Simulation summary

One Ar atom in borosilicate glass with an atomic ratio B:Si = 4:15 (modeled as Si30B8O72) (static, min.-energy site, 1 cell, d(center–nearest atom) = 3.22 Å in pristine glass, min. contact d(Ar···O) = 3.27 Å) was studied in r2SCAN+rVV10 (remark: the glass is a bond-switching model), where its net charge on the Ar atom by Bader partitioning equals 0.00 e, its displacement of the most displaced atom of the amorphous host equals 0.07 Å and its deformation energy of the glass equals 0.00 eV.
One Ar atom in non-crystalline TiO2 (static, min.-energy site, 1 cell, d(center–nearest atom) = 2.3 Å in pristine glass, min. contact d(Ar···O) = 2.58 Å) was studied in r2SCAN+rVV10 (remark: a learned potential made the glass), where its net charge on the Ar atom by Bader partitioning equals -0.03 e, its displacement of the most displaced atom of the amorphous host equals 0.28 Å and its deformation energy of the glass equals 0.41 eV.